Calculated properties

Compound & System & Theory & Si-N Wiberg bond order (bond to the leaving group) & Intrinsic atomic orbital charge on the central Si [e] & Intrinsic atomic orbital charge on the leaving N [e] & Si-O Wiberg bond order (forming bond) \\
\hline
the first transition state in the aqueous cleavage of the Si-N bond of Si(NHSiH3)2(OH)-NHSiH3 (a cluster model of silicon nitride) by water (helped by F⁻) & 3 further explicit waters, etchant at 1 mol/L, associative path; at this point: Si-O forms and H transfer & ωB97M-V/SMD//B3LYP-D4 & 0.73 & 1.74 & -1.16 & 0.21 \\